According to r2SCAN meta-GGA, Ta substituting for Mo in Ti6MoFe (space group I4/mmm) (1 in 4) has a ΔE_sub of 1.07 eV. According to HSE06 hybrid DFT, the (100) facet of CdPbSnTe3 (space group #44) (t_film = 8.8 Å) has a conduction band minimum below the vacuum level of 4.17 eV. At the MACE-MPA-0 (machine-learned potential) level, the (10-10) facet of IrLaSb (space group #189) (t_film = 12.9 Å) shows a surface energy per unit area of 0.89 J/m^2. At the HSE06 hybrid DFT level, Al at the B position in BW2 (space group #140) (1 out of 8) shows a ΔE_sub of 2.24 eV. At the TM level, Ni5Sn (space group #155) shows a degree of spin polarisation around EF of -17.84 % and a largest atomic spin magnetic moment of 0.239 μ_B. At the PBEsol+DMFT level, a neutral Rh monovacancy in FeIr2Rh (space group #25) (32 atoms/cell) (remark: not the ground state) shows a max. long-lived d moment (PM state) of 1.917 μ_B and a largest equal-time local magnetic moment of any d shell of 2.477 μ_B. According to HSEsol, a neutral Y monovacancy (site 1 of 2) in AgPd12Y3 (space group #123) (32 atoms/cell) has a DOS within ~0.4 eV of EF of 0.532 states/eV per atom. According to SCAN+rVV10, Ba2Sr2PbGeS8 (space group Pm) has a hole effective mass (harmonic mean over directions) of 0.541 m₀. According to DFT (PBEsol), ZrNb2Fe9 (space group R-3m) has a length of lattice vector a of 4.724 Å and a unit-cell edge length c of 23.02 Å. At the HSE06 hybrid DFT level, the (10-11) facet of P2SbSn4 (space group #166) (t_film = 3.5 Å) shows a DOS within ~0.2 eV of EF of 0.371 states/eV per atom. According to PBEsol+DMFT, a neutral O monovacancy (3-fold site) in AlO5SrV (space group #15) (32 atoms/cell) has a max. long-lived d moment (PM state) of 0.971 μ_B and a largest equal-time local magnetic moment of any d shell of 1.563 μ_B. At the r2SCAN+SOC level, the (110) facet of AgAu2CuSn2 (space group #67) (t_film = 10.6 Å) shows a DOS within ~0.2 eV of EF of 0.339 states/eV per atom. According to SevenNet-0 (machine-learned potential), a neutral In interstitial in AlIn2N4Sc (space group #38) (pure-element reservoirs, 32-atom supercell) (remark: doubtful) has an E_f of 2.66 eV. According to HISS, a (10-10) surface slab of C3Nb4V2 (approximately 9 Å in thickness, {11-20}-oriented in the parent hexagonal frame, tungsten in place of the outermost niobium) has a magnetization M of 0.21 μB/atom. At the r2SCAN meta-GGA level, the (11-20) surface of Ta2RuCoSi2 (space group R-3m) (3.9 Å film) shows a mean nearest-neighbor separation of 2.291 Å, a z_max − z_min of the slab's atomic positions of 2.421 Å and a shortest interatomic contact of 2.274 Å. According to r2SCAN meta-GGA, Cd3HgS5Zn (space group #160) has an enthalpy of formation of -0.72 eV atom⁻¹.